DFT results

formula	space group	functional	enthalpy of formation [eV atom⁻¹]	measured
hexagonal CrMnSi₄	No. 180	r²SCAN	-0.16	-
rhombohedral K₂Cu₃Se₂Br	No. 166	r2SCAN+rVV10	-0.83	-
Tl2HgS4	I-42m	r²SCAN	-0.19	-
α-VO(SO4)	P4/n	r2SCAN+U	-1.91	VO(SO4) (phase not stated): formation enthalpy -312.5 kcal/mol (298 K)